DFT results

formula, space group, method, remark, energy relative to the C2/m structure [meV/atom]
Ga2O3, No. 160, BLYP, doubtful: it includes the strain energy of another functional's geometry, 80.65
anatase TiO2, No. 141, LDA+U, -, -23.87
Se, No. 152, r²SCAN+rVV10, doubtful: it relaxed to a cell whose proportions differ from the given one's by over 8%, -187.6
CuIn3, No. 221, optB88-vdW, doubtful: it includes the strain energy of another functional's geometry, 95.75
SrTaNO2, No. 25, PET-MAD-S 1.6 (machine-learned potential), -, 51.60
NaIn, R-3m, DFT-PBE, doubtful, 27.23
Mg3ZnO4, Pm-3m, r²SCAN+rVV10, doubtful: it includes the strain energy of another functional's geometry, 0.34
rhombohedral BaBiO3, R-3, MACE-MPA-0 (machine-learned potential), -, -0.28
AlCu, Pm-3m, EAM (force field), -, 71.52
AlTaO4, No. 109, r²SCAN+rVV10, doubtful: it includes the strain energy of another functional's geometry, 16.10
ordered Mg0.5Zn0.5O, No. 166, rigid-ion Morse (force field), -, -0.14
AuIn3, No. 139, PET-OMat-S (machine-learned potential), doubtful, 75.25
BiI, No. 194, optB88-vdW, doubtful: it includes the strain energy of another functional's geometry, 732.2
NaBiTi2O6, R3, DFT-PBEsol, -, -55.22